Computed values

Task: estimate the r²SCAN ΔSCF on r²SCAN+rVV10 geometries result for a C atom (in CH3AlCl; bonded to 3 H and Al) of reacted AlMe2Cl (split into CH3AlCl (on O) and CH3 (on Si)) on amorphous SiO$_2$ with 4.1 F atoms/nm² (surface concentration Γ = 0.69 nm⁻²) (remark: not checked against measurements; one small patch, and a learned potential made the glass; the surface is metastable, as it has a lower form; other products may be lower).
Answer: C 1s BE shift from the vapor-phase Me2AlCl value for C with bonds to 3 H and Al -0.54 eV, initial-state part of the C 1s shift (relative to C bonded to 3 H and Al in gaseous AlMe2Cl) 0.11 eV and final-state (screening) part of the C 1s shift (relative to C bonded to 3 H and Al in gaseous AlMe2Cl) -0.65 eV

Task: estimate the r²SCAN ΔSCF on r²SCAN+rVV10 geometries result for a C atom (bonded to 2 H, N and C; C-N 1.48 Å, C-C 1.54 Å) of intact adsorbed trimethyl(pyrrolidino)silane on Ru(0001) surface with a 1/4 ML p(2×2) oxygen adlayer in hcp hollow sites (surface concentration Γ = 0.99 nm⁻²) (remark: not checked against measurements; the hole is probably overscreened in this small cell).
Answer: core-level C 1s binding-energy shift (relative to C bonded to 2 H, N and C in gaseous SiMe3(NC4H8), after adding the adsorbate-free surface's work function) -0.34 eV and final-state (screening) part of the C 1s shift (relative to C bonded to 2 H, N and C in gaseous SiMe3(NC4H8), after adding the adsorbate-free surface's work function) -1.64 eV